Calculated properties

Compound	Space group	Method	ρ [g/cm³]	E_compound − E_competing phases [meV/atom]	Energy of cohesion [eV atom⁻¹]	DOS(EF) [per eV per atom]
Y3Hg2Ga4Ge2	P-3m1	r2SCAN	7.54	110	3.45	0.33